Formula	Space group	Case	Functional	Remark	Result
Sr<sub>2</sub>AuIn<sub>7</sub>	#99	neutral interstitial N atom, 30-atom supercell	r2SCAN+rVV10	-	density of states within about 0.4 eV of the Fermi level 0.310 states/eV per atom
Mg<sub>4</sub>ZnIn<sub>5</sub>	#2	neutral Mg interstitial, 30-atom supercell	DFT-PBEsol	doubtful: a label or description may not fit the structure that was computed	density of states within about 0.4 eV of the Fermi level 0.377 states/eV per atom
Ti<sub>2</sub>Rh	#139	Lu-on-Ti substitution, 1 out of 18	rev-vdW-DF2	-	density of states within about 0.4 eV of the Fermi level 0.735 states/eV per atom
Sr4RuMnO8	Cmmm	S substituting for O (next to 1 Mn), 1 in 16	DFT-PBEsol	not the ground state	density of states within about 0.4 eV of the Fermi level 0.310 states/eV per atom; net spin moment of the cell 11.03 μB; largest spin moment on one atom 2.509 μB
Y<sub>3</sub>ScIn<sub>4</sub>	#123	-	DFT-PBEsol	-	density of states within about 0.4 eV of the Fermi level 0.634 states/eV per atom
MgZnGa<sub>6</sub>	#123	Al-on-Ga substitution (next to 8 Ga, 2 Mg and 2 Zn), 1 out of 24	DFT-HSE06	-	density of states within about 0.4 eV of the Fermi level 0.331 states/eV per atom
Zr<sub>2</sub>Mo<sub>3</sub>Si<sub>4</sub>	#14	-	AM05	-	density of states within about 0.4 eV of the Fermi level 0.585 states/eV per atom
Sr<sub>5</sub>CaZn<sub>6</sub>	#65	-	DFT-PBEsol	-	density of states within about 0.4 eV of the Fermi level 0.692 states/eV per atom; shear modulus (Hill average) 20.35 GPa; Young's modulus (Hill average) 49.80 GPa; Poisson's ratio (Hill average) 0.224; longitudinal speed of sound in a polycrystal 3.596 km/s; transverse speed of sound in a polycrystal 2.145 km/s
Zr<sub>6</sub>PdSn<sub>2</sub>	#157	Sb-on-Sn substitution, 1 out of 6	DFT-PBEsol	-	density of states within about 0.4 eV of the Fermi level 0.956 states/eV per atom
V<sub>4</sub>InAlC<sub>2</sub>	#187	neutral Al-on-vanadium antisite defect (site 2 of 2), 32-atom supercell	DFT-r2SCAN	-	density of states within about 0.4 eV of the Fermi level 0.559 states/eV per atom
Mn<sub>3</sub>Fe<sub>3</sub>Ge<sub>2</sub>	#187	As-on-Ge substitution (site 1 of 2), 1 out of 6	SOGGA11	-	density of states within about 0.4 eV of the Fermi level 1.211 states/eV per atom; spin polarisation near the Fermi level 3.63 %; largest spin moment on one atom 1.978 μB
famatinite-type Cu<sub>3</sub>AsSe<sub>4</sub>	-	-	r2SCAN+SOC	-	density of states within about 0.4 eV of the Fermi level 0.343 states/eV per atom
Y4CuIn	P21/m	-	DFT-HSE06	-	density of states within about 0.4 eV of the Fermi level 0.634 states/eV per atom
rock-salt indium arsenide	#225	Si-on-In substitution, Si doping level: 25%	MS-B86bl	-	density of states within about 0.4 eV of the Fermi level 0.422 states/eV per atom
Sc2Si3	Fdd2	Ta substituting for Sc, 1 in 12	DFT-r2SCAN	-	density of states within about 0.4 eV of the Fermi level 0.357 states/eV per atom
La<sub>2</sub>Au<sub>4</sub>GaSi<sub>3</sub>	#115	Pb-on-Si substitution (4-fold site), 1 out of 12	DFT-r2SCAN	-	density of states within about 0.4 eV of the Fermi level 0.343 states/eV per atom